(111) facet of MgO, hydroxylated to 13.1 bridging OH per nm², Cl atom (bonded to B; accepting 2 H bonds from O; one of 3 alike) of intact adsorbed BCl3, θ = 1.09 nm⁻² by PBEsol ΔSCF on r2SCAN+rVV10 geometries (remark: its lab check passed, but had no case like this; a bond of the surface opens) -> core-level Cl 2p3/2 binding energy (from the vacuum level of the adsorbate-free surface, calibrated to one measured line) 201.79 eV
post-reactive complex for VCl₄ + BH₃ → VHCl₃ + BH₂Cl (ligand exchange, gas phase), doublet state by r2SCAN-D4//ωB97X-D3(BJ) (remark: not checked against measurements) -> enthalpy at 298 K relative to the separated reactants -69.9 kJ/mol
wurtzite ZnO (P63mc), In on Zn's site next to a vacancy of Zn, net spin 1 μB at charge 0 and 0 μB at charge -1 by HSE (remark: such values missed their lab check) -> relaxation energy (charge 0, from the geometry of charge -1) 0.56 eV, Huang Rhys factor (charge 0, from the geometry of charge -1) 17, effective phonon energy (charge 0, along the 0/-1 configuration coordinate) 26 meV, relaxation energy (charge -1, from the geometry of charge 0) 0.88 eV, Huang Rhys factor (charge -1, from the geometry of charge 0) 24, effective phonon energy (charge -1, along the 0/-1 configuration coordinate) 32 meV
amorphous ternary oxide containing indium and zinc in a mole ratio of 1 to 2, In atom (bonded to 5 O; to 6 O without the defect; 2.75 Å from the defect) at an O vacancy holding two H (charge 0; as two H on metals; the missing O was bonded to 2 In and 2 Zn; nearest metals In at 2.1 Å, Zn at 2.2 Å, Zn at 2.4 Å, In at 2.8 Å and Zn at 3.0 Å) by LAK on r2SCAN geometries (remark: such values missed their lab check, which had only other elements; a learned potential made the glass; includes a lasting rearrangement of the glass) -> quadrupole coupling C_Q of ¹¹⁵In 184 MHz
4H-SiC, Ga–O complex (Ga(Si)–Oᵢ), lowest formation energy configuration for each q by r²SCAN (remark: the pair may not be bound; not checked against measurements) -> lowest principal value of the elastic dipole (positive if it expands the crystal) (charge -1, Fermi level at the valence band top) 12.0 eV, middle principal value of the elastic dipole (positive if it expands the crystal) (charge -1, Fermi level at the valence band top) 12.7 eV, highest principal value of the elastic dipole (positive if it expands the crystal) (charge -1, Fermi level at the valence band top) 37.7 eV
interstitial H at the Σ9 (221)[1-10] symmetric tilt grain boundary in diamond-cubic Si, most stable site, charge 0, one solute atom per 1.33 nm² by r²SCAN -> shortest H-Si distance from the solute 1.57 Å, Bader charge of the H solute -0.57 e, Hirshfeld magnetic moment of the H solute 0.11 μB, Voronoi volume of the H solute 17.9 Å³
diffusion of the pair of substitutional S and a vacancy on Ir sites along the Σ5 (310)[001] symmetric tilt grain boundary in CsCl-type IrAl by RPBE (remark: not checked against measurements; a path might leave an antisite behind; a lower path may exist) -> migration barrier (along [1-30]) 4.66 eV, migration barrier in the easiest direction minus the bulk's -1.89 eV, migration barrier in the easiest direction minus the bulk's, plus the segregation energy -3.00 eV
α-Al₂O₃ (R-3c), C–C complex (C(Al)–C(O)), charge 0, C1 symmetry, local vibrational mode: the highest of 3, shared by the defect's C and C by r²SCAN (remark: its lab check passed, but had no case like this) -> harmonic wavenumber 1526 cm-1, harmonic wavenumber (¹³C in place of ¹²C at both of the defect's C) 1468 cm-1
interstitial H near the interface of amorphous Y2O3 on amorphous SiO2, 5.6 Å into the amorphous Y2O3 from interface 2, bonded to 1 O + 1 Y at charge +1, bonded to 4 Y at charge -2 by HSE (remark: one site in one model; a metastable level; the H stays a proton, with its electrons on the stack's own atoms; its depth differs with its charge; this method missed its lab check) -> transition level above valence band of amorphous Y2O3 (0/-1) 1.79 eV, transition level below conduction band of amorphous Y2O3 (0/-1) 3.36 eV, transition level above valence band of amorphous SiO2 (0/-1) 3.46 eV, transition level below conduction band of amorphous SiO2 (0/-1) 4.01 eV
InAs (F-43m), stretched along [210], otherwise unconstrained by r²SCAN -> volume change (at 1% tensile strain) 0.4 %, volume change (at 2.5% tensile strain) 0.9 %, volume change (at 5% tensile strain) 1.9 %, volume change (at 7.5% tensile strain) 2.8 %, volume change (at 10% tensile strain) 3.7 %, volume change (at 12.5% tensile strain) 4.5 %
polar orthorhombic (Pca21) HfO2 with Sr on 6.25% of the cation sites and compensating vacancies on 3.12% of the O sites, clamped to the polar phase's (001) plane at +2% biaxial strain, in its own lowest orientation, one quasi-random Hf30Sr2O62 cell by r2SCAN+rVV10 -> volume per cation site 34.17 Å³, mean in-plane stress (positive if tensile) 4.4 GPa
amorphous In-Ga oxide (In:Ga = 1:5), O atom (bonded to 2 In and 1 Ga; 2.75 Å from the defect) at an O vacancy (charge 0; the missing O was bonded to 3 Ga; nearest metals Ga at 1.5 Å, Ga at 2.0 Å, Ga at 2.1 Å, In at 3.5 Å and Ga at 3.7 Å) by r²SCAN (remark: such values missed their lab check; a learned potential made the glass) -> quadrupole coupling C_Q of ¹⁷O 5.45 MHz, field-gradient asymmetry η 0.81